1. MoRu [Pm-3m]: MACE-MPA-0 (machine-learned potential) mixing enthalpy (reference states: Mo and Ru, both in space group Im-3m) 28.71 meV/atom